Computed values

Calculations on the La-Pd-Al compound La$_2$Pd$_5$Al$_3$ (space group Ibam) with DFT-r2SCAN yield a bandwidth of hyperbolic dispersion of 0.00 eV and a mean imaginary dielectric constant ε₂ due to interband transitions at wavelengths of 800 to 2500 nm of 43.
Calculations on PbFCl-type BaBrF with r²SCAN+rVV10 yield a conduction-band effective mass of 0.51 m_0.
Calculations on the potassium neptunium tantalum oxide KNpTaO$_6$ (space group Imma) with r²SCAN+U yield a mean atomic volume of 17.1 Å3/atom.
With DFT-r2SCAN, we obtain for the indium chromium sulfide In$_2$CrS$_4$ (space group Imma) a d ln μ/d ln V of the magnetic moment μ of 0.24 and a K of 73.6 GPa.
With r²SCAN+rVV10, we obtain for InK$_{2}$RbSb$_{2}$ (space group Ibam, orthorhombic) an abs(C$_Q$) for K of 3.41 MHz, a frequency of the uppermost K NQR line of 1.75 MHz, an indium electric field gradient (V$_{zz}$) of -0.81 ×10²¹ V/m², a η of the EFG at In of 0.00, an abs(C$_Q$) for In of 15.2 MHz and a frequency of the uppermost In NQR line of 2.54 MHz.
Calculations on the manganese neptunium nitride MnNp$_2$N$_3$ (space group Immm) with DFT-HSE06 yield a calculated E$_{gap}$ of 0.00 eV.
With DFT-r2SCAN, we obtain for the Mg-Zr-Ni-Ir compound MgZrNiIr (space group F-43m) a σ$_{abs}$/V for a small spherical nanoparticle in water at λ = 400–700 nm of 16 μm²/μm³ and a σ$_{abs}$/V for a small spherical nanoparticle in water at λ = 700–1350 nm of 8.0 μm²/μm³.
With DFT-r2SCAN, we obtain for Sc2HfRh3 (space group Cmmm) an elastic stiffness constant C$_{11}$ of 215 GPa, an elastic stiffness constant C$_{12}$ of 93.2 GPa, an elastic stiffness constant C$_{13}$ of 157 GPa, an elastic stiffness constant C$_{22}$ of 210 GPa, an elastic stiffness constant C$_{23}$ of 159 GPa and an elastic stiffness constant C$_{33}$ of 179 GPa.
With DFT-r2SCAN, we obtain for La3Rh4Ga2 (space group C2/m) a plasma frequency ω$_p$ of 3.34 eV, an rms electron group velocity at E$_F$ of 4.02 ×10⁵ m/s, an electrical resistivity times electron MFP of 19.0 ×10⁻¹⁶ Ω m², an ω$_p$,min of 2.50 eV, a max. plasma freq. of 4.20 eV and a ρ$_{0λ}$ along the best axis of 13.5 ×10⁻¹⁶ Ω m².
Calculations on Tl2ZnBr4 (space group P21/m) with r²SCAN+rVV10 shifted to the HSE06 gap yield a static refractive index n(0) of 2.08, an ion-clamped dielectric constant of 4.32, a refractive index n (λ = 589 nm) of 2.16, a long-wavelength Δn of 0.092, an optical anisotropy Δn (589 nm) of 0.106 and an Abbe coefficient of 19.
Calculations on In3SnBi (space group C2/m) with r²SCAN+rVV10 yield a ΔH$_f$ of 0.04 eV per atom.
Calculations on the Ti-Ta-Ru compound TiTa$_3$Ru$_4$ (space group Pmmm) with DFT-r2SCAN yield a Ti 3d PDOS per atom integrated over occupied states of 2.7, an occupied Ti 3d band center relative to the Fermi level of -3.14 eV, a Ta 5d PDOS per atom integrated over occupied states of 3.8, an occupied Ta 5d band center relative to the Fermi level of -3.68 eV, a Ru 4d PDOS per atom integrated over occupied states of 7.3 and an occupied Ru 4d band center relative to the Fermi level of -3.64 eV.
Calculations on L12 Pt$_3$Lu with DFT-r2SCAN yield a Lu 5d PDOS per atom integrated over occupied states of 2.3, an occupied Lu 5d band center relative to the Fermi level of -3.48 eV, a Lu 4f PDOS per atom integrated over occupied states of 14, an occupied Lu 4f band center relative to the Fermi level of -3.87 eV, a Pt 5d PDOS per atom integrated over occupied states of 8.9 and an occupied Pt 5d band center relative to the Fermi level of -3.13 eV.
Calculations on ordered Sr$_{0.75}$Ca$_{0.25}$HBr (space group P4mm) with r²SCAN+rVV10 yield a m*$_{DOS}$ (electrons) of 0.56 m_0, an effective density of states at the conduction band edge at 300 K of 1.1e+19 cm⁻³, an energy difference between the first and second conduction bands of 0.20 eV, a hole eff. mass of 0.95 m_0, a hole density-of-states effective mass of 1.1 m_0 and an effective density of states at the valence band edge at 300 K of 3e+19 cm⁻³.
With DFT-r2SCAN, we obtain for the Ta-Ir-Al compound Ta$_3$Ir$_4$Al (space group P4/mmm) a mean net atomic charge of Ta from Bader analysis of 1.34 e, a mean net atomic charge of Ir from Bader analysis of -1.57 e and a mean net atomic charge of Al from Bader analysis of 2.25 e.
With r²SCAN+U, we obtain for the barium cobalt fluoride Ba$_2$Co$_3$F$_{10}$ (space group C2/m) an elastic stiffness constant C$_{44}$ of 34.4 GPa, an elastic stiffness constant C$_{55}$ of 27.4 GPa, an elastic stiffness constant C$_{66}$ of 32.3 GPa, an elastic stiffness constant C$_{15}$ of -3.2 GPa, an elastic stiffness constant C$_{25}$ of 2.3 GPa and an elastic stiffness constant C$_{35}$ of 6.8 GPa.
Calculations on the Ca-La-In compound Ca$_5$LaIn$_6$ (space group Cmmm) with DFT-r2SCAN yield a ρλ along the worst axis of 21.0 ×10⁻¹⁶ Ω m².
Calculations on Ca4Au3Sb (space group I4/mmm) with DFT-r2SCAN yield an elastic stiffness constant C$_{11}$ of 83.9 GPa, an elastic stiffness constant C$_{12}$ of 39.9 GPa, an elastic stiffness constant C$_{13}$ of 33.8 GPa, an elastic stiffness constant C$_{33}$ of 86.8 GPa, an elastic stiffness constant C$_{44}$ of 25.4 GPa and an elastic stiffness constant C$_{66}$ of 29.1 GPa.
Calculations on V$_4$Hf$_2$Ge$_3$C$_3$ (space group C2/c) with DFT-r2SCAN yield a mean net atomic charge of Hf from Bader analysis of 1.75 e, a mean net atomic charge of V from Bader analysis of 1.25 e, a mean net atomic charge of Ge from Bader analysis of -0.92 e and a mean net atomic charge of C from Bader analysis of -1.92 e.
Calculations on Co$_2$CaGeC (space group Cmcm) with DFT-r2SCAN yield a g(E$_F$) of 0.45 per eV per atom.
With r²SCAN+U, we obtain for MgCr3(SO4)3(SeO4)3 (space group P1) a first-order pressure coefficient of the electronic gap of 27.4 meV/GPa, a calculated dE_g/d ln V of -1.50 eV, a calculated slope of the minimum direct gap vs. ln(V/V$_0$) of -1.73 eV, a d ln μ/d ln V of the magnetic moment μ of 0.27 and a K of 54.9 GPa.
With DFT-r2SCAN, we obtain for VCrB3 (space group Cmcm) an elastic stiffness constant C$_{11}$ of 431 GPa, an elastic stiffness constant C$_{12}$ of 123 GPa, an elastic stiffness constant C$_{13}$ of 111 GPa, an elastic stiffness constant C$_{22}$ of 628 GPa, an elastic stiffness constant C$_{23}$ of 106 GPa and an elastic stiffness constant C$_{33}$ of 631 GPa.
Calculations on PbCsAsBr$_6$ (space group P312) with r²SCAN+rVV10 yield a valence-band hole effective mass within the ab plane of 11 m_0 and an effective mass of holes in the c direction of 15 m_0.
Calculations on Zr$_6$P$_2$O (space group C2/m) with DFT-r2SCAN yield a mean imaginary dielectric constant ε₂ due to interband transitions at wavelengths of 800 to 2500 nm of 37.
With DFT-r2SCAN, we obtain for the Mg-In-Sn compound MgInSn$_2$ (space group Cmcm) a bandwidth of hyperbolic dispersion of 0.00 eV and a mean imaginary dielectric constant ε₂ due to interband transitions at wavelengths of 800 to 2500 nm of 62.
Calculations on the zinc phosphide ZnP$_2$ (space group Pna2$_1$) with DFT-r2SCAN yield a Pugh's ductility index (B/G) of 1.62, a speed of longitudinal sound waves of 6.26 km/s, a sound velocity v$_T$ (shear mode) of 3.64 km/s, a v$_m$ of 4.04 km/s, a Debye temperature of 446 K and an amorphous limit of the lattice thermal conductivity of 1.0 W/m·K. In experiments on ZnP2 (α, P41212), the Debye temperature is 465 K.
Calculations on Pd5PtSn4 (space group Immm) with DFT-r2SCAN yield a ρλ along the worst axis of 22.6 ×10⁻¹⁶ Ω m².
With DFT-r2SCAN, we obtain for the strontium zinc rhenium oxide Sr$_2$ZnReO$_6$ (space group I4/m) a plasma frequency ω$_p$ of 0.91 eV, an rms electron group velocity at E$_F$ of 1.25 ×10⁵ m/s, an electrical resistivity times electron MFP of 83.8 ×10⁻¹⁶ Ω m², an ω$_p$,min of 0.82 eV, a max. plasma freq. of 0.95 eV and a ρ$_{0λ}$ along the best axis of 80.6 ×10⁻¹⁶ Ω m².
Calculations on PdAg$_2$Br$_2$Cl$_2$ (space group Cmce) with DFT-HSE06 yield a calculated smallest direct band-gap energy E$_g$,dir of 2.05 eV and a bandgap calculated with spin–orbit coupling (SOC) of 1.94 eV.
Calculations on the potassium protactinium niobium oxide KPaNb$_2$O$_8$ (space group P-3m1) with DFT-r2SCAN yield a potassium electric field gradient (V$_{zz}$) of -1.84 ×10²¹ V/m², a η of the EFG at K of 0.00, an abs(C$_Q$) for K of 2.69 MHz, a frequency of the uppermost K NQR line of 1.34 MHz, a protactinium electric field gradient (V$_{zz}$) of -30.0 ×10²¹ V/m² and a η of the EFG at Pa of 0.00.
With DFT-r2SCAN, we obtain for the Hf-Zr-Ag compound HfZrAg (space group I4mm) an elastic stiffness constant C$_{11}$ of 183 GPa, an elastic stiffness constant C$_{12}$ of 62.2 GPa, an elastic stiffness constant C$_{13}$ of 96.1 GPa, an elastic stiffness constant C$_{33}$ of 148 GPa, an elastic stiffness constant C$_{44}$ of 70.2 GPa and an elastic stiffness constant C$_{66}$ of 41.5 GPa.
Calculations on brannerite-type MgV2O6 (space group C2/m) with r²SCAN+rVV10 yield a modulus of rigidity of 30.6 GPa, a Young's modulus E of 75.2 GPa, a Poisson ratio of 0.23, a density ρ of 3.33 g/cc, a K of 28.0 GPa and a universal anisotropy of 6.0.